A surface Hf atom (bonded to 5 O, and to O of the adsorbate; 0.8 Å below the adsorbate-free surface's top heavy atom) beside intact adsorbed H2O on clean m-HfO$_{2}$(001) (adsorbed at a surface density of 0.95 × 10¹⁴ per cm²) was studied in HSE06 ΔSCF on r2SCAN+rVV10 geometries (remark: its lab check passed, but had no case like this; the surface is metastable, as it has a lower form; at best metastable, as a reacted form is lower; less sure for a transition metal in a compound), where its Hf 4f7/2 core-level shift with respect to the substrate line equals 0.16 eV.